Computed values

nickel disilicide (NiSi<sub>2</sub>) (Fm-3m), vacancy-mediated migration of iridium, occupying the Ni lattice site, associated with a missing Ni atom by r2SCAN (remark: this method missed its lab check; an upper bound) => activation energy for diffusion with a frozen-in vacancy concentration 4.81 eV
bixbyite indium(III) oxide (Ia-3), fluorine in an interstitial position (F<sub>i</sub>) by DD-RSH-CAM (remark: the guest may have taken a host atom's site) => r<sub>min</sub>(F–In), charge state q = +1 2.23 Å
Si dangling bond with two Si and one O back bonds near the Si(001)/SiO<sub>2</sub> interface, 1.2 Å into the Si from interface 1, total charge +1, reaction: Si-H + H in a bond of the channel → bare Si + H2 by HISS (remark: one path at one site in one model; the reactants have a lower arrangement; the same calculation in HSE06 missed its lab check) => initial-state energy E<sub>IS</sub> referenced to an isolated neutral DB, H<sub>2</sub>(g) and a hole at the silicon valence band edge -0.96 eV
amorphous Al3O3N, one N2 molecule, at one cell's bottleneck, in a ring of 6 Al, 1 N and 5 O atoms, centred 0.91 Å from the nearest atom of the undisturbed glass, closest contact N to Al 2.17 Å by r2SCAN+rVV10 (remark: a learned potential made the glass; bonds of the glass change; for the intact gas, which may also react with the glass) => length of the diffusive jump over the energy barrier 3.6 Å, maximum net displacement of a glass atom in the jump over the barrier 0.9 Å, single-hop migration barrier from the shallower site (coarser settings) 1.31 eV, barrier height of that single hop above the lower of its two minima, at coarser numerical settings 2.46 eV
MoCl<sub>5</sub>/fluorinated β-Ga<sub>2</sub>O<sub>3</sub>(010) (F_t 2.9 nm⁻², F_br 8.7 nm⁻²), coverage 0.73 × 10¹⁴ cm⁻², molecular state by r2SCAN+rVV10 (remark: not checked against measurements; the surface is metastable, as it has a lower form; at best metastable, as a reacted form is lower in r2SCAN+rVV10) => adsorption energy (negative if bound) -1.90 eV
water attack on the SiN_x model cluster SiF<sub>3</sub>-NHSiH<sub>3</sub> in the aqueous phase with rupture of the Si–N bond, 1 further explicit water, in pure water, associative path by LC-ωPBE-D3(BJ)/SMD//B3LYP-D4 (remark: this method missed its lab check; the change with temperature is unreliable; ωB97M-V's Si-N barriers are far below those from measured etch rates) => log10 of the Eyring rate constant per bond (s⁻¹) in pure water at 80 °C 3.2, log10 of the Eyring rate constant per bond (s⁻¹) in pure water at 160 °C 3.4
Ag substituting for Pd in amorphous Pd<sub>80</sub>Si<sub>20</sub>, averaged over the different sites by PBEsol on r2SCAN geometries (remark: the same calculation in r2SCAN missed its lab check; a learned potential made the glass; some hops differ from the host atom's; only 2 sites gave a value; sites were chosen for an easy hop of the host's atom) => ΔQ relative to Pd self-diffusion (ΔE<sub>m</sub> − E<sub>b</sub>, vacancy mechanism, E<sub>b</sub> > 0 for attraction) -0.08 eV
dried amorphous SiO2, with strained, exposed Si and 1.4 free OH per nm², C atom (bonded to 3 C and Ru; one of 3 alike) of intact adsorbed (2,4-dimethylpentadienyl)(ethylcyclopentadienyl)ruthenium, coverage 0.69 per nm² by HSE06 ΔSCF on r2SCAN+rVV10 geometries (remark: not checked against measurements; one small patch, and a learned potential made the glass; the surface is metastable, as it has a lower form) => core-level C 1s binding-energy shift (relative to C bonded to 3 C and Ru in gaseous Ru(EtCp)(dmpd), a mean over 3 such atoms) 1.81 eV